| Formula | Symmetry | Case | Method | Result |
|---|---|---|---|---|
| orthorhombic PbMgSn<sub>3</sub>Se<sub>2</sub>Te<sub>3</sub> | Amm2 | (001)-plane biaxial strain: -1% | DFT-r2SCAN | maximum first-shell bond length around tin 3.567 angstrom; strain perpendicular to the (001) plane 0.188 % |
| monoclinic HfSn<sub>2</sub>S<sub>2</sub>Se<sub>4</sub> | Cm | [010] axis strained uniaxially by +1.6% | HSE06+D3 | maximum first-shell bond length around tin 2.729 angstrom; average transverse strain -0.443 % |
| orthorhombic Ti<sub>3</sub>Sn | - | - | DFT-r2SCAN | maximum first-shell bond length around tin 3.055 angstrom |
| SnGe5 | P21/m | +1.5% biaxial strain in the (001) plane | DFT-r2SCAN | maximum first-shell bond length around tin 2.654 angstrom; strain perpendicular to the (001) plane -0.680 % |